Computed values

orthorhombic Sc₃GeSe₂(103) slab (Immm, #71) by r²SCAN -> surface energy per unit area 0.68 J m-2
trigonal Ir₂La₄I₃(0001) slab (P3̄m1, #164) by r²SCAN+rVV10 -> surface energy per unit area 0.12 J m-2
cubic Sc₂MnO₄(111) slab (Fd3̄m, #227) by r²SCAN+U -> surface energy per unit area 1.64 J m-2
V5Ge3B (P63/mcm), (0001) surface by r²SCAN -> surface energy per unit area 2.15 J m-2